* orthorhombic AmVO<sub>4</sub> (space group Fddd): r2SCAN average Bader volume per Am atom 16.8 Å^3, average Bader volume per V atom 7.5 Å^3, average Bader volume per O atom 15.3 Å^3
* tetragonal IrPdIn<sub>2</sub> (space group P4/mmm): r2SCAN average Bader volume per Ir atom 20.7 Å^3, average Bader volume per Pd atom 17.8 Å^3, average Bader volume per In atom 14.9 Å^3
* monoclinic Pb<sub>2</sub>SiO<sub>4</sub> (space group C2/c): r2SCAN average Bader volume per Pb atom 24.0 Å^3, average Bader volume per Si atom 2.8 Å^3, average Bader volume per O atom 15.5 Å^3
* triclinic C<sub>18</sub>H<sub>18</sub>INOS (space group P-1): r2SCAN+rVV10 average Bader volume per C atom 10.1 Å^3, average Bader volume per H atom 6.3 Å^3, average Bader volume per O atom 14.5 Å^3, average Bader volume per N atom 10.8 Å^3, average Bader volume per S atom 24.8 Å^3, average Bader volume per I atom 55.8 Å^3
* monoclinic La<sub>4</sub>AuSe<sub>3</sub> (space group P2/c): r2SCAN+rVV10 average Bader volume per La atom 23.4 Å^3, average Bader volume per Au atom 37.1 Å^3, average Bader volume per Se atom 32.9 Å^3
* tetragonal La<sub>2</sub>RhCu<sub>3</sub>Sn<sub>4</sub> (space group P-4m2): r2SCAN average Bader volume per La atom 23.3 Å^3, average Bader volume per Rh atom 22.1 Å^3, average Bader volume per Cu atom 17.0 Å^3, average Bader volume per Sn atom 24.2 Å^3
* trigonal Cs<sub>2</sub>TeO<sub>3</sub> (space group P321): r2SCAN+rVV10 average Bader volume per Cs atom 35.4 Å^3, average Bader volume per Te atom 26.6 Å^3, average Bader volume per O atom 18.8 Å^3
* cubic Nb<sub>6</sub>FeCo (space group Pm-3): r2SCAN average Bader volume per Nb atom 16.4 Å^3, average Bader volume per Co atom 16.9 Å^3, average Bader volume per Fe atom 16.4 Å^3